First-principles data

IrRhY (space group Imma) by r2SCAN → interband ε2 (0.5 eV) 84, interband ε2 (0.75 eV) 71, interband ε2 (1 eV) 58, interband ε2 (1.25 eV) 53, interband ε2 (1.5 eV) 46, interband ε2 (2 eV) 32
Ga2Cu5La (space group Immm) by r2SCAN → interband ε2 (3 eV) 8.7, interband ε2 (5 eV) 9.4
Al2Cu4Mg3 (space group C2/m) by r2SCAN → interband ε2 (0.5 eV) 67, interband ε2 (0.75 eV) 59, interband ε2 (1 eV) 53, interband ε2 (1.25 eV) 43, interband ε2 (1.5 eV) 25, interband ε2 (2 eV) 9.6
PdGd2Si3 (space group P6/mmm) by r2SCAN → interband ε2 (3 eV) 14, interband ε2 (5 eV) 10